Calculated properties

Crystal  Space group  Case  Method  Remark  Total magnetic moment per atom [μB/atom]
MnW3Fe2B4  Amm2  -  PBEsol  -  0.48
Fe₆SiGe₂(101̄0) surface  #189  22.3 Å thick film  PBEsol  -  1.37
WCo₃Al₂(110) surface  #123  3.9 Å thick film  optPBE-vdW  -  0.29
VPt₃S₂Se₆  #6  two-dimensional structure, 2-layer-thick film  HSE06+D3(BJ)  -  0.08
MnPtCu₂(100) surface  #139  3.7 Å thick film  r²SCAN+rVV10  -  1.23
L21 MnRh₂Al  -  -  SOGGA  -  1.02
Ti₂CrCN₂(010) surface  #71  8.3 Å thick film  HISS  -  0.52
Rh₄CoAl₅(101) surface  #123  11.6 Å thick film  r²SCAN+rVV10  -  0.08
CoAgCu₄  #99  -  r²SCAN+rVV10  -  0.30
WMnNi₂  #139  -  PBEsol  -  0.47
CaMnSb₂(101) surface  #129  4.0 Å thick film  PBEsol  not the ground state  0.89
CoAg2Cu2  I4/mmm  (001) surface, 9.0 Å film  PBEsol  -  0.33